Simulation summary

gaseous InH2(NHMe), name: dihydrido(methylamido)indium | r²SCAN-D4//ωB97X-D3(BJ) (remark: not checked against measurements) | ionisation energy (vertical): 8.25 eV | ionization energy (adiabatic): 7.67 eV | EA (adiabatic): 0.47 eV | vertical detachment energy of the anion: 1.10 eV
fcc Rh(111)/H/fcc Rh(111) junction with 3.6 H atoms per nm², stack order bottom → top, close-packed atomic rows parallel, both electrodes aligned | r2SCAN meta-GGA (remark: this method missed its lab check; an idealized interface; it has moments that may be an artifact) | interface-stack work of separation, weakest plane: 3.99 J m-2
elementary step CN* -> C* + N* on the Ru(0001) surface | harmonic transition-state theory on optB88-vdW//rev-vdW-DF2 (remark: the same calculation in rev-vdW-DF2 missed its lab check on barriers; the barrier may be too low, as DFT didn't follow the whole path) | log₁₀ of the forward rate constant k_f (s⁻¹) at 200 °C: -2.0 | log₁₀ of the forward rate constant k_f (s⁻¹) at 300 °C: 0.6 | log₁₀ of the forward rate constant k_f (s⁻¹) at 400 °C: 2.4 | log10 of the site-normalized backward rate constant in s⁻¹ at unit coverages, 300 °C: -6.6
zinc-blende GaSb (F-43m), Mg on Ga's site, charge -1, no free-carrier scattering, 1e20 defects/cm³ | PBEsol (partly with r²SCAN force constants) + T-matrix and Boltzmann transport (remark: the same calculation in r2SCAN missed its lab check on dopants that give free carriers; the defect's scattering is probably a little low; the host's gap nearly or wholly closes in this functional) | ⟨τ_ph-def⁻¹⟩ at 0.5 THz (IFC perturbation only): 0.12 ns⁻¹ | ⟨τ_ph-def⁻¹⟩ at 1 THz (IFC perturbation only): 6.3 ns⁻¹ | ⟨τ_ph-def⁻¹⟩ at 1.5 THz (IFC perturbation only): 56 ns⁻¹ | ⟨τ_ph-def⁻¹⟩ at 2 THz (IFC perturbation only): 33 ns⁻¹ | ⟨τ_ph-def⁻¹⟩ at 3 THz (IFC perturbation only): 2.9 ns⁻¹
dissociation step *CH2CH → *CH2 + *CH on the (111) facet of Mo | optB88-vdW//rev-vdW-DF2 (remark: not checked against measurements) | ΔE_r (each adsorbed species calculated separately): -0.16 eV
FSG (SiOF) with 7 at.% F (modeled as Si36F8O68), reaction Si-O + HCl → Si-Cl + H-O of one molecule with one Si-O bond, single reaction site picked for a low TS: breaking bond 1.62 Å, first shell of attacked Si 4 O, first shell of leaving O 2 Si, angle at leaving atom 131° | PBE0-D3(BJ) on r²SCAN+rVV10 geometries (remark: the glass is a bond-switching model; leaves out any barrier to the bond's final parting; a higher saddle may lie on the way) | theoretical transition-state band gap at Γ: 6.98 eV
the reaction AlCl* → Al* + Cl* on Al-terminated θ-CuAl2(001) | harmonic transition-state theory on rev-vdW-DF2 (remark: this method missed its lab check on barriers) | log₁₀ of the forward rate constant k_f (s⁻¹) at 200 °C: 10.9 | log₁₀ of the forward rate constant k_f (s⁻¹) at 300 °C: 11.1 | log₁₀ of the forward rate constant k_f (s⁻¹) at 400 °C: 11.3 | log10 of the site-normalized backward rate constant in s⁻¹ at unit coverages, 300 °C: 8.7 | common logarithm of the reaction probability per molecule striking the surface from the gas at 300 °C: 0.0
In-Ga-Zn oxide (amorphous, 3:2:1 metal atomic ratio), O vacancy (charge +1; the missing O was bonded to 3 In and 1 Ga; nearest metals Ga at 1.8 Å, In at 2.3 Å, In at 2.6 Å, In at 2.7 Å and In at 3.7 Å) | HSE06 on r²SCAN geometries (remark: not checked against measurements; a learned potential made the glass; this form is never the stable one in HSE06) | RMS field spread σ_B of the whole In, Ga and H EPR hyperfine pattern about its center of gravity: 96.8 mT | standard deviation of the full EPR spectrum due to In, Ga and H hyperfine splittings excluding the largest-contributing nucleus: 62.8 mT | normalized participation ratio of the spin density (~170-atom cell): 0.037
In-Ga-Zn oxide (amorphous, 2:1:1 metal atomic ratio), O atom (bonded to 2 In and 1 Ga at 1.94 to 2.22 Å), quenched sample no. 6, free of defects | r²SCAN with semicore states (remark: such values missed their lab check; a learned potential made the glass) | ¹⁷O quadrupolar coupling constant C_Q: 2.90 MHz
Si2ON2 (Cmc21), vanadium (V, which isn't a vacancy) on Si's site, in the growth that favours it most, with chemical potentials relative to the elements of -1.68 eV for V and -1.69 eV for Si | r²SCAN with HSE06 band edges (remark: the defect may not keep this charge in a larger cell; an unsure finite-size correction; not checked against measurements) | formation energy at the VBM for charge state -3: 18.83 eV
amorphous Ta2O5 with 4.7 OH/nm², reaction MoCl5 → MoCl4* + Cl* at a full inhibitor layer of aniline (bound by aniline + OH* → C6H6N* + H2O; 3.9 per nm²), less one molecule per cell,, 1.27 nm² surface unit cell | r²SCAN+rVV10 (remark: an unconfirmed saddle; one patch of a glass that a learned potential made; the slab has a lower form) | reacting Mo···O separation at the transition state: 2.77 Å | reacting Cl···Ta separation at the transition state: 4.09 Å | reacting Mo···Cl separation at the transition state: 2.46 Å | reacting O···Ta separation at the transition state: 1.88 Å
the reaction N2H4* + Cl* → NH2NH* + HCl* on W(110) | optB88-vdW//rev-vdW-DF2 (remark: not checked against measurements) | ΔE_r (each adsorbed species calculated separately): 1.01 eV
gaseous BH3(NHMe2), name: (dimethylamine)trihydridoboron | r²SCAN-D4//ωB97X-D3(BJ) (remark: not checked against measurements) | ionisation energy (vertical): 10.05 eV | ionization energy (adiabatic): 8.64 eV
gas-phase reaction Zr(iPr)(OMe)3 → Zr(OMe)3 + iPr | PBE0-D3(BJ) (remark: not checked against measurements) | bond dissociation energy at 298 K (as an enthalpy): 245.7 kJ mol⁻¹ | entropy change of the reaction at 298 K and 1 bar: 192 J/(mol K)
C (Fd-3m), Ru on C's site, net spin 0 μB at charge 0 and 1 μB at charge -1 | DD-r²SCAN | charge-state transition level (0/−1) referenced to the VBM: 5.07 eV | charge-state transition level (0/−1) under the CBM: 0.52 eV
S substitution for Si at the (114)[1-10] symmetric tilt GB in C11b-type MoSi2, solute concentration at the boundary of 1 atom/0.81 nm² | r2SCAN meta-GGA (remark: not checked against measurements; the host has moments that may be an artifact; the fracture surfaces are metastable) | change in ideal work of separation per segregant atom, Rice-Wang thermodynamic model, segregant at its most favourable site on either fracture surface (negative if embrittling): -1.99 eV | ΔW_sep per unit area with the solute on its preferred fracture surface, at the most stable site: -0.39 J m-2 | surface binding energy of the solute with respect to a substitutional site in bulk MoSi2, most stable site on either fracture surface, negative for binding: -3.32 eV
gas-phase ion-pair formation e⁻ + GeMe3(NC4H8) → GeMe3⁻ + NC4H8⁺ (rearranged) + e⁻, ligand: pyrrolidino | PBE0-D3(BJ)//ωB97X-D3(BJ) (remark: not checked against measurements) | thermodynamic energy threshold E_thr at 0 K: 7.25 eV
Si(100)-(2×1) slab with one OH at the same end of every dimer in a row and one H at the opposite end, O atom (in Cl2MoO2; bonded to Mo) of reacted MoO2Cl2 (inserted into a surface Si-Si bond), surface coverage 0.85 nm⁻² | r²SCAN ΔSCF on r²SCAN+rVV10 geometries (remark: not checked against measurements; other products may be lower; less sure, as electrons probably drifted into a level that the hole pulls down) | O 1s binding energy shift relative to O bonded to Mo in gas-phase MoO2Cl2: -2.99 eV | final-state effect on the O 1s core-electron binding energy shift from O bonded to Mo in gaseous MoO2Cl2: -2.67 eV
monoclinic zirconium(IV) oxide (P21/c, No. 14), substitutional rhodium on the zirconium site (Rh_Zr), spin magnetic moments of 0 and 1 μB in charge states -1 and -2, respectively | HSE06 hybrid DFT (remark: one charge is never the lowest (negative U); such barriers missed their lab check, and real ones can be far lower) | classical electron capture barrier at charge -1 from the configuration coordinate diagram: 0.00 eV | activation barrier for capture of an electron at charge -1, Marcus model: 0.00 eV
near-interface oxygen vacancy in a-SiO2/a-InGaZnO4, 1.3 Å into the amorphous SiO2 from interface 2, total charge +1, reaction: among the atoms of Si-H-Si, a step that breaks In-O, Zn-O, Zn-O, O-Si and Si-H and forms In-O, Zn-O, Si-Si and O-H | r2SCAN meta-GGA (remark: one path at one site in one model; a more direct path may be much lower; the products have a lower arrangement; only H's modes are counted; not checked against measurements) | ZPE correction to the forward barrier (H): -0.081 eV | zero-point energy contribution to the forward reaction barrier for deuterium: -0.057 eV | zero-point vibrational energy correction to the reverse activation barrier, ordinary hydrogen (¹H): -0.128 eV | zero-point energy correction to the reverse barrier for deuterium: -0.091 eV | ZPE(final state) − ZPE(initial state), H isotope: 0.047 eV | ΔZPE of reaction for D: 0.033 eV
Ni single atom + V_S(top) in free-standing 1T-PtS2 monolayer, deposited from above, final relaxed position, 47 atoms in the periodic sheet | HSE06+rVV10 on r²SCAN+rVV10 geometries | HOMO energy relative to the vacuum level on the atom's side: -6.75 eV | energy of the lowest unoccupied state referenced to the atom-side vacuum level: -4.64 eV
Nb on Se's site in free-standing monolayer 2H-WSe2 | r²SCAN+rVV10 | thermodynamically stable charge state with the Fermi level at mid-gap: 0.00 e
gaseous NFCl, name: chlorofluoronitrogen | B2GP-PLYP-D3(BJ)//ωB97X-D3(BJ) (remark: not checked against measurements; a ground state's spin is unsure) | AEA to a weakly bound anionic complex of fragments: 1.75 eV | E(neutral) − E(anion) at the optimised anion geometry (weakly bound fragments): 3.55 eV
the gas-phase ligand exchange IrCl(CO)3 + Zn(C2H5)2 → Ir(C2H5)(CO)3 + Zn(C2H5)Cl | transition-state theory with Eckart tunneling on PW6B95-D3(BJ)//ωB97X-D3(BJ) (remark: not checked against measurements; overstated, as the saddle lies below the reactants) | decadic logarithm of the reaction rate constant in cm³ per molecule per second at 100 °C in the high-pressure limit: -14.3 | decadic logarithm of the reaction rate constant in cm³ per molecule per second at 200 °C in the high-pressure limit: -14.7 | decadic logarithm of the reaction rate constant in cm³ per molecule per second at 300 °C in the high-pressure limit: -14.9 | decadic logarithm of the reaction rate constant in cm³ per molecule per second at 400 °C in the high-pressure limit: -15.1